{"compound": "BaSbTe2F", "space_group": "P4/nmm", "method": "r2SCAN+rVV10", "Te 5s orbital occupancy per atom": 1.8, "tellurium 5s band centre (filled states only, valence band top at zero) [eV]": -10.57, "Te 5p orbital occupancy per atom": 4.6, "tellurium 5p band centre (filled states only, valence band top at zero) [eV]": -1.87, "F 2p orbital occupancy per atom": 5.7, "fluorine 2p band centre (filled states only, valence band top at zero) [eV]": -5.22}
{"compound": "Y₃Mg₃CuAuAl", "space_group": "#174", "method": "DFT-r2SCAN", "N_4d(EF) of Y in states/(eV·Y atom)": 1.01, "N_3d(EF) of Cu in states/(eV·Cu atom)": 0.049, "N_5d(EF) of Au in states/(eV·Au atom)": 0.055, "N_3p(EF) of Al in states/(eV·Al atom)": 0.53}
{"compound": "Ru₂NbIn", "space_group": "#123", "method": "DFT-r2SCAN", "reflectivity (450 nm) [%]": 54, "reflectivity (550 nm) [%]": 58, "reflectivity (633 nm) [%]": 57, "reflectivity (650 nm) [%]": 56}
{"compound": "SrGe₂F₆", "space_group": "#15", "method": "DFT-r2SCAN", "E_above_hull [meV atom⁻¹]": 87, "atomisation energy per atom [eV per atom]": 4.52, "mass per unit volume [g cm⁻³]": 3.40}
{"compound": "Sc4C", "space_group": "P-3m1", "method": "DFT-r2SCAN", "remark": "elastically unstable", "11 component of the elastic stiffness tensor in Voigt notation [GPa]": 165, "12 component of the elastic stiffness tensor in Voigt notation [GPa]": 43.0, "13 component of the elastic stiffness tensor in Voigt notation [GPa]": 2.9, "33 component of the elastic stiffness tensor in Voigt notation [GPa]": 152, "44 component of the elastic stiffness tensor in Voigt notation [GPa]": -14.4, "14 component of the elastic stiffness tensor in Voigt notation [GPa]": 1.7}
{"compound": "SrErCuTe3", "space_group": "Cmcm", "method": "r2SCAN+rVV10", "n-type DOS effective mass [m_e]": 0.62, "effective density of states in the conduction band at room temperature [cm^-3]": 1.2e+19, "splitting between the lowest and second-lowest conduction bands [eV]": 0.32, "hole effective mass mp* [m_e]": 0.54, "density of states effective mass of holes [m_e]": 0.73, "valence band effective density of states Nv at room temperature [cm^-3]": 1.6e+19}
{"compound": "Li₅TiP₃", "space_group": "#15", "method": "r2SCAN + spin-orbit coupling", "valence-band spin-splitting energy [meV]": 0.00, "valence-band spin-splitting constant [eV Å]": 0.00, "spin-orbit-induced spin splitting in the conduction band [meV]": 0.00, "spin-splitting parameter α of the conduction band [eV Å]": 0.00}
{"compound": "Gd₃Ni₆Si₂", "space_group": "#229", "method": "DFT-r2SCAN", "shear modulus G [GPa]": 68.2, "Young's modulus [GPa]": 172, "Poisson coefficient": 0.27, "mass per unit volume [g cm⁻³]": 8.69, "bulk modulus of elasticity [GPa]": 122, "universal elastic anisotropy (AU)": 0.22}